Computed values

We ran r²SCAN on AlCd2AgS4 (I-4, tetragonal) and found that its bulk modulus K is 65 GPa.
We ran r²SCAN on Sm2O2CN2 (P-3m1, trigonal) and found that its bulk modulus K is 123 GPa.
When La2PtGe (Amm2) is calculated with r²SCAN, the bulk modulus K is 74 GPa.
When Cu2MnAs2O8 (P-1, triclinic) is calculated with r2SCAN+U, the bulk modulus K is 99 GPa.
We ran r²SCAN on Sn2W (Fddd, orthorhombic) and found that its bulk modulus K is 137 GPa.
When La3Sb2S (P-3m1, trigonal) is calculated with r2SCAN+rVV10, the bulk modulus K is 65 GPa.
We ran r²SCAN on Cu3Ga (I4/mmm) and found that its bulk modulus K is 149 GPa.
When Ge2Te3 (C2/m, monoclinic) is calculated with r²SCAN, the bulk modulus K is 9 GPa.